HSE06 gives a Si vacancy neighboring C replacing Si in α-quartz SiO2 (space group P3221) (charge -3, spin 1/2, about C1 symmetry, nucleus: Si with 4 O at 1.60 to 1.62 Å, part of the defect, 4.0 Å from the atom with the most spin) (remark: HSE06, which gave the structure, may spread the hole too far; the isotropic part lacks core polarization) an isotropic ²⁹Si hyperfine parameter A_iso of 0.03 MHz and a ²⁹Si dipolar hyperfine coupling T (A∥ = a_iso + 2T) of -0.21 MHz.

r2SCAN+rVV10 gives a free-standing (100) film of 8 cation layers cut from anatase (I41/amd) TiO2 (bare) (remark: not checked against measurements; these methods wrongly put other TiO2 phases below rutile) a relative energy with respect to the bulk rutile phase (P42/mnm) of 267.6 meV per cation and a total energy of the uncleaved crystal relative to that of bulk rutile (space group P42/mnm) of -4.3 meV per cation.

PBE0-D3(BJ)/SMD//B3LYP-D4 gives the cleavage of the Ga–P bond by HCl in water for the Ga(OH)2(H2O)-PH2 cluster model of GaP (3 extra explicit H2O, [preassociated etchant] = 1 M, via initial coordination of the entering group to the metal) (remark: this method missed its lab check; the change with temperature is unreliable; the metal has fewer neighbors than in many solids, so may react far more easily than its film; the metal may hold too few waters; ωB97M-V's barriers on metals are below measured ones) a common logarithm of the transition-state theory (TST) rate per bond per second with 1 molar pre-associated etchant at 80 °C of 3.7.

HSE06 on r2SCAN geometries predicts that a Zn atom (bonded to 4 O; 3.55 Å from the defect) at an O vacancy (charge 0; the missing O was bonded to 3 In and 1 Zn; nearest metals Zn at 1.6 Å, In at 2.0 Å, In at 2.3 Å, In at 2.5 Å and Zn at 3.0 Å) in amorphous form of InGaZnO4 (remark: such values missed their lab check; a learned potential made the glass) has a QCC C_Q for Zn-67 of -13.4 MHz.